At the r²SCAN level, Se substituting for N at an IDB*-type inversion domain boundary on (10-10) in AlN [P63mc] (charge state +1) shows a Bader charge of Se at the site nearest the fault plane of -1.69 e, a nearest-neighbor distance of Se on the site nearest the fault plane of 2.247 Å, a Bader charge of Se far from the fault of -1.69 e and a Se nearest-neighbour distance far from the fault plane of 2.27 Å. At the r2SCAN ΔSCF on r2SCAN+rVV10 geometries level, a surface Ni atom (bonded to 4 Si, and to Si of the adsorbate; level with the adsorbate-free surface's top heavy atom) beside reacted Si2H6 (split into H4Si2 (on Ni) and 2 × H (on Si)) on bare Pnma-NiSi(010) (shortest cell edge along b) (0.89 nm⁻² coverage) (remark: its lab check passed, but had no case like this; the thin slab distorts; the surface is metastable, as it has a lower form; its calibration, in a metal, may not carry over; other products may be lower) shows an EB(Ni 2p3/2) (EF = 0, calibrated to one experimental line) of 853.35 eV. At the r2SCAN+rVV10 level, an F atom (in F3Si; bonded to Si, and to Mo of the surface; one of 2 alike) of reacted SiF4 (split into F3Si (on Mo) and F (on Mo)) on bare (110)-oriented molybdenum surface (0.89 nm⁻² coverage) (remark: other products may be lower) shows a bond distance R(F–Si) of 1.66 Å, a F–Mo(surf) bond length of 2.41 Å and a z − z(top heavy atom of the adsorbate-free surface) of 2.4 Å. According to r2SCAN with a full core hole, an O atom (neighbours In at 2.17 Å (which has 4 O), In at 2.20 Å (6 O), In at 2.21 Å (5 O), In at 2.42 Å (5 O); 2.63 Å from the defect) at an O vacancy (charge 0; the missing O was bonded to 3 In; nearest metals In at 1.8 Å, In at 2.2 Å, In at 2.3 Å, In at 2.8 Å and Ga at 3.8 Å) in amorphous In-Ga mixed oxide with a molar In-to-Ga ratio of 3:1 (1 eV line broadening, absolute energy scale set by the measured peak of ZnO) (remark: such values missed their lab check; a learned potential made the glass) has an O K-edge absorption threshold (taken at a cross-section of 0.25 Mb) of 530.87 eV, an O K-edge XAS centroid (528–548 eV) of 537.80 eV, an energy position of peak 1 of 4 in the O K-edge X-ray absorption near-edge structure of 532.8 eV, a position of the 2nd of 4 oxygen K-edge absorption peaks of 535.2 eV, an O K-edge photoabsorption peak location (no. 3 of 4) of 537.6 eV and an energy of the 4th of 4 peaks in the oxygen K-edge X-ray absorption spectrum of 544.8 eV.